First-principles data

Formula; Symmetry; System; Theory; Result; experiment
rhombohedral silver antimony disulfide; #148; -; PET-MAD-S 1.6 (machine-learned potential); "Hill shear modulus 12.36 GPa; Young's modulus (Voigt–Reuss–Hill average) 32.40 GPa; C11 56.12 GPa; C12 25.65 GPa; C13 22.12 GPa; C33 26.88 GPa"; -
monoclinic hafnium dioxide; #12; -1.6% biaxial strain parallel to (100); vdW-DF2; computed smallest valence-to-conduction band gap at the same k-point 4.924 eV; unstrained HfO2 (phase not stated): smallest direct gap 5.9 eV
orthorhombic NbO₈Ti₂Zr; #44; -; GGA-PBEsol; maximum atom-resolved spin moment 0.266 μB; -
alpha-anhydrous magnesium chloride; -; +3% biaxial strain parallel to (0001); PET-OMat-S+D3(BJ) (machine-learned potential); "strain energy per atom 9.877 meV per atom; average in-plane stress (σxx + σyy)/2 (tensile > 0) 2.307 GPa"; -
rhombohedral BiNaO₆Zr₂; #146; -1% biaxial strain parallel to (101̄0); r²SCAN; "unit-cell edge length c 14.27 Å; density 6.285 g/cm^3; mean nearest-neighbour (NN) spacing 2.110 Å; shortest bond length from Zr to its first coordination sphere 2.021 Å; maximum first-shell bond length around zirconium 2.207 Å; strain perpendicular to the (101̄0) plane 0.712 %"; -
tetragonal HfN₈Si₅; #82; -; PET-MAD-S 1.6 (machine-learned potential); "Hill shear modulus 94.02 GPa; Young's modulus (Voigt–Reuss–Hill average) 249.4 GPa; C11 311.8 GPa; C12 244.1 GPa; C13 189.8 GPa; C33 296.0 GPa"; -
zinc-blende indium monophosphide; #216; -; r2SCAN0; computed smallest valence-to-conduction band gap at the same k-point 2.385 eV; band gap 1.42 eV (zincblende, direct)
rhombohedral BiIn₂P; #160; -; PET-OMAD-S (machine-learned potential); formation energy 0.01 eV/atom; -